DFT results

monoclinic Ga₄Au₃ZnMg₂Sr₂ (Cm)
functional: MACE-MPA-0 (machine-learned potential)
G_Hill: 27.87 GPa
isotropic Young's modulus in the Voigt–Reuss–Hill (VRH) scheme: 71.80 GPa
highest Γ-point phonon frequency of the simulation cell: 205.8 cm⁻¹
ΔE_mix vs. P-3m1 SrMgZn₂Ga₂ and P-3m1 SrMgAu₂Ga₂: -1.335 meV/atom
polycrystalline Poisson's ratio ν (Hill average): 0.288
longitudinal acoustic velocity (polycrystalline average): 3.559 km/s